First-principles data

| formula | symmetry | system | functional | result |
|---|---|---|---|---|
| Mn2IrCo2PtAl2 | P-4m2 | - | r²SCAN | c13 154.9 GPa; c33 267.1 GPa; c44 136.3 GPa; max. atomic spin moment ms 3.475 μB; polycrystalline Poisson's ratio ν (Hill average) 0.287; isotropic aggregate VP 5.459 km s⁻¹ |
| Ca₂HgO₂I₂ | C2/m | in the unit cell of Ca₂HgO₂Br₂ | MGGAC | orientationally averaged effective hole mass (harmonic average) 0.562 mₑ |
| InCo2AsP | Fmm2 | on the lattice of MgCo2AsP | PBEsol+DMFT | theoretical energy band gap 0.00 eV |
| ordered HgS₀.₂₅Te₀.₇₅ | P3m1 | - | HSE | theoretical energy band gap 0.00 eV |